Mn substituting for Co at the Σ5 (310)[001] symmetric tilt grain boundary in fluorite CoSi2, 1.12 solute atoms per nm²
functional: PBEsol
remark: a lower structure may exist
local magnetic moment on the Mn solute: 2.46 Bohr magnetons